DFT results

| Crystal | Case | Method | Remark | Lasting energy change (of the relaxed slab and whatever left it, at rest, over the untouched slab and the free projectile) [eV] |
|---|---|---|---|---|
| clean (100) surface of silicon with buckled dimers in a p(2×2) arrangement | one impact of a neutral 50 eV Ar atom, incident at 55° from the normal, on a line that passes 0.80 Å from Si at the top and 1.31 Å from Si 1.4 Å below the top, slab at 0 K | r2SCAN | not checked against measurements; one trajectory, not a mean | 5.68 |